Simulation summary

DFT (r2SCAN) run on intermetallic Sc2Au (012) surface in Pnma finished: surface formation energy = 1.6 J/m^2